Computed values

When the reaction [C4H9S]* + Hf(NMe2)4 → NMe2* + [C4H9S]Hf(NMe2)3 (Hf(NMe2)4 = tetrakis(dimethylamido)hafnium) at a full inhibitor layer of butanethiol (bound by BuSH → C4H9S* + ½ H2; 6.1 per nm²) on pristine W(110) (1.48 nm² cell) is calculated with optB88-vdW//r2SCAN+rVV10 (remark: not checked against measurements; an inhibitor lifts off the surface, over an unknown barrier; from a constrained structure, not a true saddle), the ΔE‡ relative to the separated reactants is 7.48 eV and the energy barrier with respect to the adsorbed state is 8.15 eV.

We ran rev-vdW-DF2//r2SCAN+rVV10 on the reaction [C8H17S]* + HfCp(NMe2)3 → NMe2* + [C8H17S]Hf(C5H5)(NMe2)2 (HfCp(NMe2)3 = (cyclopentadienyl)tris(dimethylamido)hafnium) at a full inhibitor layer of 1-octanethiol (bound by OctSH → C8H17S* + ½ H2; 5.7 per nm²) on pristine Ru(0001) (1.57 nm² cell) (remark: not checked against measurements; from a constrained structure, not a true saddle) and found that its ΔE‡ relative to the separated reactants is 9.98 eV and its energy barrier with respect to the adsorbed state is 10.42 eV.